Calculated properties

[optB88-vdW//rev-vdW-DF2] N2H4* → NH2NH* + H* on Ru(10-15) with 1.2 nm⁻² of preadsorbed 1,3-cyclohexadiene, 1.69 nm² cell, chd: 1,3-cyclohexadiene (remark: not checked against measurements): reaction energy with each species adsorbed separately = -0.73 eV